Q: What does HSE03 give for a lead dopant on an indium site (site 2 of 4) in orthorhombic In4GaAlSb6 (space group Pmm2, no. 25) (site fraction 1/8)?
A: The density of states within about 0.4 eV of the Fermi level is 0.400 states/eV per atom.

Task: estimate the MACE-MPA-0 (machine-learned potential) result for rhombohedral Co7Pt6 (space group R-3m, no. 166).
Answer: bulk modulus 239 GPa

Task: estimate the HSE06 result for the (001) surface of Ca3InN3 (space group Cmcm) (10.0 Å film).
Answer: calculated smallest direct gap 1.124 eV

Task: estimate the HSEsol result for a (001)-oriented surface of orthorhombic ScPd (space group Cmcm, no. 63) (8.9 Å thick film).
Answer: calculated band gap 0.00 eV
Experiment gives bulk ScPd (CsCl type, Pm-3m) a band gap of 0 eV (a metal, no gap).

Task: estimate the r²SCAN result for neutral antisite aluminum on the silicon sublattice in cubic RuRhAlSi (space group F-43m, no. 216) (supercell of 32 atoms).
Answer: mean outward shift of the defect site's first shell of neighbours 0.038 Å and largest shift of a host atom 0.048 Å

Task: estimate the PET-OMAD-S (machine-learned potential) result for monoclinic ordered InP0.6Sb0.4 (space group C2, no. 5).
Answer: volume 28.7 Å³ per atom

Task: estimate the r²SCAN result for a (110)-oriented surface of cubic CsNa2Bi (space group Fm-3m, no. 225) (8.6 Å thick film) (remark: doubtful: the gap is so narrow that the bands may be crossed or inverted).
Answer: calculated band gap 0.06 eV

Q: What does r2SCAN+SOC give for the (0001) surface of Pt2ZnGe2 (space group P-3m1) (10.3 Å film)?
A: The density of states within about 0.2 eV of the Fermi level is 0.218 states/eV per atom.

Task: estimate the PBEsol+SOC result for a (001)-oriented surface of tetragonal FePt2 (space group I4/mmm, no. 139) (11.3 Å thick film).
Answer: calculated band gap 0.00 eV

Task: estimate the HSE06 result for neutral antisite palladium on the tin sublattice (site 3 of 3) in tetragonal Sr2Pd3InSn4 (space group P-4m2, no. 115) (supercell size: 30 atoms, reference: pure elements) (remark: doubtful: it includes the strain energy of another functional's geometry).
Answer: formation energy 0.31 eV

Task: estimate the PBEsol+DMFT result for CaLaTi2O6 (space group R32).
Answer: largest lasting moment of a d shell in the paramagnet 0.211 μB and largest instantaneous moment of a d shell 1.266 μB

Task: estimate the r2SCAN+SOC result for a neutral Cu-on-Pt antisite (next to 8 Al, 1 Cu and 2 Pt) in Pt4Cu2Al9 (space group P-1) (30-atom cell).
Answer: density of states within about 0.4 eV of the Fermi level 0.205 states/eV per atom

Q: What does mTASK give for a lithium dopant on a silicon site in tetragonal SiS2 (space group I-42d, no. 122) (site fraction 1/8)?
A: The calculated widest gap near the Fermi level is 1.766 eV and the calculated gap between filled and empty levels is 1.475 eV.

Q: What does optB88-vdW give for V5Ru2 (space group C2/m)?
A: The density of states within about 0.2 eV of the Fermi level is 0.673 states/eV per atom.

Task: estimate the HSE06 result for tetragonal BaCu2O2 (space group I41/amd, no. 141).
Answer: calculated widest gap near the Fermi level 2.578 eV and calculated gap between filled and empty levels 2.578 eV

Task: estimate the r²SCAN result for cubic ordered Mg0.5Zn0.5Sc2Se4 (space group F-43m, no. 216).
Answer: density 4.384 g/cm³, mean distance to the nearest neighbour 2.566 Å, lattice constant a 11.09 Å, mean distance from Mg to its 4 nearest neighbours 2.541 Å and mean distance from Zn to its 4 nearest neighbours 2.489 Å

Q: What does r2SCAN+D3(BJ) give for a lead dopant on a tin site (site 2 of 2) in trigonal ordered Sn0.8Ge0.2Se2 (space group P-3m1, no. 164) (site fraction 1/12)?
A: The calculated widest gap near the Fermi level is 0.345 eV and the calculated gap between filled and empty levels is 0.345 eV.

Task: estimate the SevenNet-l3i5 (machine-learned potential) result for a boron dopant on a germanium site (next to 4 Sn) in trigonal Sn5Ge7 (space group P3, no. 143) (site fraction 1/21).
Answer: substitution energy 1.05 eV

Task: estimate the rev-vdW-DF2 result for a (100)-oriented surface of orthorhombic Rh3Ga (space group Pmmn, no. 59) (6.6 Å thick film).
Answer: work function 5.13 eV

Task: estimate the AM05 result for a (10-10)-oriented surface of hexagonal Ti6Ga2As (space group P-62m, no. 189) (12.1 Å thick film).
Answer: work function 3.56 eV

Q: What does vdW-DF2 give for a palladium dopant on an yttrium site in triclinic Y2C3N6 (space group P-1, no. 2) (site fraction 1/6)?
A: The net spin moment of the cell is 1 μB and the largest spin moment on one atom is 0.477 μB.

Q: What does LDA give for a (010)-oriented surface of orthorhombic Cd2HgS2Te (space group Imm2, no. 44) (12.9 Å thick film) (remark: doubtful: it includes the strain energy of another functional's geometry)?
A: The surface energy is 0.55 J/m².

Task: estimate the r2SCAN+D3(BJ)-ATM result for a niobium dopant on a tantalum site in a sheet of Ta2CS2 (site fraction 1/14).
Answer: work function 5.51 eV

Q: What does PBEsol give for a (010)-oriented surface of orthorhombic Zr6C2O (space group Pnnm, no. 58) (8.5 Å thick film)?
A: The density of states within about 0.2 eV of the Fermi level is 1.014 states/eV per atom.